{"formula": "wurtzite aluminum nitride", "case": "substitutional C impurity at the Al site, charge +2, spin 1/2, about Cs symmetry, nucleus: Al with 4 N at 1.89 to 1.90 Å, 4.61 Å from the atom with the most spin, mean of 2 alike", "xc": "r2SCAN on HSE06 geometries", "remark": "the isotropic part lacks core polarization", "a_iso(²⁷Al) [MHz]": 5.28, "axial part b of the aluminum-27 hyperfine interaction (A∥ = A_iso + 2b) [MHz]": 1.31}
{"formula": "alpha-alumina", "sg": "R-3c", "case": "defect pair of a substitutional N impurity at the O site and an Al monovacancy, charge -1, spin 1/2, about C1 symmetry, nucleus: Al with 6 O at 1.84 to 1.96 Å, 2.72 Å from the atom with the most spin", "xc": "DD-PBE0 on HSE06 geometries", "remark": "the isotropic part lacks core polarization", "a_iso(²⁷Al) [MHz]": 31.2, "axial part b of the aluminum-27 hyperfine interaction (A∥ = A_iso + 2b) [MHz]": 2.45}